compound  case  functional  remark  oxygen–silicon bond length [angstrom]  distance from surface O to the bonded Al atom of the adsorbate [angstrom]
OH-terminated α-cristobalite SiO2(101) bearing 4.9 single Si–OH groups per square nanometer  surface O atom (bonded to Si, and to Al of the adsorbate; 0.3 Å below the adsorbate-free surface's top heavy atom) beside the adsorbed product of the step O-AlMe2* + N2O → O-AlMe(OMe)* + N2 (earlier: AlMe3 monomer binds at O-H and loses Me as CH4), areal coverage of 0.61 per square nanometer  r2SCAN+rVV10  the product may have lower forms  1.59  1.73